Simulation summary

## Fe$_{3}$Al$_{2}$Si$_{3}$ [P-1, #2], temperature: 300, doping: 20
scattering in proportion to the density of states in r2SCAN results
Seebeck coefficient with 10²⁰ electrons per cm³ at 300 K, with scattering in proportion to the density of states: -231 μV/K
Seebeck coefficient with 10²⁰ holes per cm³ at 300 K, with scattering in proportion to the density of states: 101 μV/K

## BaSb$_{2}$Te$_{4}$ [P6$_{3}$mc, #186], temperature: 300, doping: 20
scattering in proportion to the density of states in r2SCAN with spin-orbit coupling results
Seebeck coefficient with 10²⁰ electrons per cm³ at 300 K, with scattering in proportion to the density of states: 11 μV/K
Seebeck coefficient with 10²⁰ holes per cm³ at 300 K, with scattering in proportion to the density of states: 56 μV/K

## TaNb$_{3}$Fe$_{4}$Ru$_{4}$Al$_{4}$ [P-43m, #215], temperature: 300, doping: 20
scattering in proportion to the density of states in r2SCAN with spin-orbit coupling results
Seebeck coefficient with 10²⁰ electrons per cm³ at 300 K, with scattering in proportion to the density of states: -22 μV/K
Seebeck coefficient with 10²⁰ holes per cm³ at 300 K, with scattering in proportion to the density of states: 83 μV/K

## Mg2CdSb2 [Ibca], temperature: 300, doping: 20
scattering in proportion to the density of states in r2SCAN with spin-orbit coupling results
Seebeck coefficient with 10²⁰ electrons per cm³ at 300 K, with scattering in proportion to the density of states: 7 μV/K
Seebeck coefficient with 10²⁰ holes per cm³ at 300 K, with scattering in proportion to the density of states: 68 μV/K

## K$_{3}$Cu$_{3}$W$_{2}$S$_{7}$ [P2$_{1}$, #4], temperature: 300, doping: 20
scattering in proportion to the density of states in r2SCAN with spin-orbit coupling results
Seebeck coefficient with 10²⁰ electrons per cm³ at 300 K, with scattering in proportion to the density of states: -66 μV/K
Seebeck coefficient with 10²⁰ holes per cm³ at 300 K, with scattering in proportion to the density of states: -83 μV/K

## iridium diarsenide [Fdd2, #43], temperature: 300, doping: 20
scattering in proportion to the density of states in r2SCAN with spin-orbit coupling results
Seebeck coefficient with 10²⁰ electrons per cm³ at 300 K, with scattering in proportion to the density of states: -149 μV/K
Seebeck coefficient with 10²⁰ holes per cm³ at 300 K, with scattering in proportion to the density of states: 152 μV/K